orthorhombic zirconia (ZrO₂) [Pca2₁], Cu_Zr / r2SCAN with HSE06 band edges (remark: less sure for a partly filled d or f shell; the host's gap may be too narrow; this method missed its lab check) / transition level above valence band (+3/+1) 0.84 eV / transition level below conduction band (+3/+1) 4.65 eV / transition level above valence band (+1/-1) 1.15 eV / transition level below conduction band (+1/-1) 4.35 eV / transition level above valence band (-1/-2) 1.91 eV / transition level below conduction band (-1/-2) 3.58 eV
single W atom adsorbed on the Se side of free-standing 2H Janus WSSe monolayer / HSE06 (remark: the same atoms are lower as another defect; such values missed their lab check) / transition level above valence band (+1/0) 0.59 eV / transition level below conduction band (+1/0) 1.65 eV / transition level relative to the vacuum level (+1/0) -5.22 eV / transition level above valence band (0/-1) 2.47 eV / transition level below conduction band (0/-1) -0.23 eV / transition level relative to the vacuum level (0/-1) -3.35 eV